Computed values

1. an isolated pair of neutral C and Te atoms, lowest electronic state found, head-on collision, by centre-of-mass energy: scalar-relativistic CCSD(T) (remark: not checked against measurements) distance of closest approach r_0 at E = 1000 eV 0.434 Å, distance of closest approach r_0 at E = 3000 eV 0.2747 Å
2. neutral Ga atom interacting with a neutral Hf atom in vacuum, lowest electronic state found, head-on collision, vs. center-of-mass energy: scalar-relativistic CCSD(T) (remark: not checked against measurements; lacks spin-orbit coupling, which matters here) distance of closest approach r_0 at E = 1 eV 2.017 Å, distance of closest approach r_0 at E = 3 eV 1.885 Å, distance of closest approach r_0 at E = 10 eV 1.645 Å, distance of closest approach r_0 at E = 30 eV 1.390 Å, distance of closest approach r_0 at E = 100 eV 1.113 Å
3. an isolated pair of neutral Si and Te atoms, lowest electronic state found, head-on collision, by centre-of-mass energy: scalar-relativistic r²SCAN (remark: not checked against measurements) distance of closest approach r_0 at E = 1000 eV 0.558 Å, distance of closest approach r_0 at E = 3000 eV 0.3751 Å
4. neutral Li atom interacting with a neutral S atom in vacuum, lowest electronic state found, head-on collision, vs. center-of-mass energy: scalar-relativistic CCSD(T) (remark: not checked against measurements; less sure, as one determinant describes the pair poorly) distance of closest approach r_0 at E = 1000 eV 0.2217 Å
5. neutral Na atom interacting with a neutral P atom in vacuum, lowest electronic state found, head-on collision, vs. center-of-mass energy: scalar-relativistic MP2 (remark: not checked against measurements) distance of closest approach r_0 at E = 1 eV 1.964 Å, distance of closest approach r_0 at E = 3 eV 1.767 Å, distance of closest approach r_0 at E = 10 eV 1.415 Å, distance of closest approach r_0 at E = 30 eV 1.077 Å, distance of closest approach r_0 at E = 100 eV 0.794 Å, distance of closest approach r_0 at E = 300 eV 0.586 Å
6. an isolated pair of neutral Xe and Os atoms, lowest electronic state found, head-on collision, by centre-of-mass energy: scalar-relativistic LDA (remark: not checked against measurements; lacks spin-orbit coupling, which matters here) distance of closest approach r_0 at E = 1 eV 2.164 Å, distance of closest approach r_0 at E = 3 eV 2.015 Å, distance of closest approach r_0 at E = 10 eV 1.792 Å, distance of closest approach r_0 at E = 30 eV 1.549 Å, distance of closest approach r_0 at E = 100 eV 1.272 Å
7. neutral F atom interacting with a neutral Cl atom in vacuum, lowest electronic state found, head-on collision, vs. center-of-mass energy: scalar-relativistic r²SCAN (remark: not checked against measurements) distance of closest approach r_0 at E = 1 eV 1.276 Å, distance of closest approach r_0 at E = 3 eV 1.218 Å, distance of closest approach r_0 at E = 10 eV 1.099 Å, distance of closest approach r_0 at E = 30 eV 0.944 Å, distance of closest approach r_0 at E = 100 eV 0.749 Å, distance of closest approach r_0 at E = 300 eV 0.563 Å
8. an isolated pair of neutral Na and Ca atoms, lowest electronic state found, head-on collision, by centre-of-mass energy: scalar-relativistic r²SCAN (remark: not checked against measurements) distance of closest approach r_0 at E = 1 eV 2.442 Å, distance of closest approach r_0 at E = 3 eV 1.952 Å, distance of closest approach r_0 at E = 10 eV 1.519 Å, distance of closest approach r_0 at E = 30 eV 1.205 Å, distance of closest approach r_0 at E = 100 eV 0.862 Å, distance of closest approach r_0 at E = 300 eV 0.609 Å
9. neutral Mg atom interacting with a neutral Lu atom in vacuum, lowest electronic state found, head-on collision, vs. center-of-mass energy: scalar-relativistic PBE0 (remark: not checked against measurements) distance of closest approach r_0 at E = 1000 eV 0.533 Å, distance of closest approach r_0 at E = 3000 eV 0.3675 Å
10. neutral Rb atom interacting with a neutral In atom in vacuum, lowest electronic state found, head-on collision, vs. center-of-mass energy: scalar-relativistic Hartree-Fock (remark: not checked against measurements) distance of closest approach r_0 at E = 1 eV 2.676 Å, distance of closest approach r_0 at E = 3 eV 2.310 Å, distance of closest approach r_0 at E = 10 eV 1.896 Å, distance of closest approach r_0 at E = 30 eV 1.546 Å, distance of closest approach r_0 at E = 100 eV 1.199 Å, distance of closest approach r_0 at E = 300 eV 0.932 Å
11. neutral Tc atom interacting with a neutral Bi atom in vacuum, lowest electronic state found, head-on collision, vs. center-of-mass energy: scalar-relativistic MP2 (remark: not checked against measurements) distance of closest approach r_0 at E = 300 eV 1.005 Å, distance of closest approach r_0 at E = 1000 eV 0.752 Å, distance of closest approach r_0 at E = 3000 eV 0.551 Å
12. an isolated pair of neutral Ne and Ni atoms, lowest electronic state found, head-on collision, by centre-of-mass energy: scalar-relativistic Hartree-Fock (remark: not checked against measurements) distance of closest approach r_0 at E = 1 eV 2.043 Å, distance of closest approach r_0 at E = 3 eV 1.634 Å, distance of closest approach r_0 at E = 10 eV 1.330 Å, distance of closest approach r_0 at E = 30 eV 1.087 Å, distance of closest approach r_0 at E = 100 eV 0.830 Å, distance of closest approach r_0 at E = 300 eV 0.601 Å
13. neutral Zn atom interacting with a neutral Mo atom in vacuum, lowest electronic state found, head-on collision, vs. center-of-mass energy: scalar-relativistic MP2 (remark: not checked against measurements) distance of closest approach r_0 at E = 1000 eV 0.609 Å, distance of closest approach r_0 at E = 3000 eV 0.4329 Å
14. neutral Cu atom interacting with a neutral Rb atom in vacuum, lowest electronic state found, head-on collision, vs. center-of-mass energy: scalar-relativistic MP2 (remark: not checked against measurements) distance of closest approach r_0 at E = 1 eV 1.963 Å, distance of closest approach r_0 at E = 3 eV 1.780 Å, distance of closest approach r_0 at E = 10 eV 1.529 Å, distance of closest approach r_0 at E = 30 eV 1.289 Å, distance of closest approach r_0 at E = 100 eV 1.023 Å, distance of closest approach r_0 at E = 300 eV 0.805 Å
15. neutral F atom interacting with a neutral Ga atom in vacuum, lowest electronic state found, head-on collision, vs. center-of-mass energy: scalar-relativistic Hartree-Fock (remark: not checked against measurements) distance of closest approach r_0 at E = 1 eV 1.338 Å, distance of closest approach r_0 at E = 3 eV 1.292 Å, distance of closest approach r_0 at E = 10 eV 1.187 Å, distance of closest approach r_0 at E = 30 eV 1.037 Å, distance of closest approach r_0 at E = 100 eV 0.827 Å, distance of closest approach r_0 at E = 300 eV 0.605 Å
16. an isolated pair of neutral Rb and Pb atoms, lowest electronic state found, head-on collision, by centre-of-mass energy: scalar-relativistic ωB97M-V (remark: not checked against measurements) distance of closest approach r_0 at E = 300 eV 0.984 Å, distance of closest approach r_0 at E = 1000 eV 0.729 Å, distance of closest approach r_0 at E = 3000 eV 0.528 Å